DFT results

compound; case; method; remark; energy relative to the monoclinic film [meV per formula unit]
La-doped tetragonal (P42/nmc) Hf0.5Zr0.5O2 with La on 12.5% of cation sites and compensating vacancies on 3.12% of O sites; coherent with the (001) plane of the polar phase at -2% biaxial strain, in its own most stable orientation, one SQS supercell (Hf14Zr14La4O62); HSE06 on r2SCAN+rVV10 geometries; "the same calculation in r2SCAN+rVV10 missed its lab check; the tetragonal cell is distorted, and is tetragonal only on average"; -25.7
La-doped tetragonal (P42/nmc) HfO2 with La on 12.5% of cation sites and compensating vacancies on 3.12% of O sites; coherent with the (111) plane of the polar phase at +2% biaxial strain, in its own most stable orientation, one SQS supercell (Hf28La4O62); HSE06 on r2SCAN+rVV10 geometries; "the same calculation in r2SCAN+rVV10 missed its lab check; the tetragonal cell is distorted, and is tetragonal only on average"; -53.3
Al-doped tetragonal (P42/nmc) HfO2 with Al on 12.5% of cation sites and compensating vacancies on 3.12% of O sites; coherent with the (111) plane of the polar phase at +2% biaxial strain, in its own most stable orientation, one SQS supercell (Hf28Al4O62); DFT-LDA; "the same calculation in r2SCAN+rVV10 missed its lab check; the monoclinic phase is strongly distorted; the tetragonal cell is distorted, and is tetragonal only on average"; -75.6
antipolar orthorhombic (Pbca) ZrO2 with Ca on 6.25% of the cation sites and compensating vacancies on 3.12% of the O sites; clamped to the polar phase's (111) plane at +2% biaxial strain, in its own lowest orientation, one quasi-random Zr30Ca2O62 cell; HSE06 on r2SCAN+rVV10 geometries; not checked against measurements; -19.0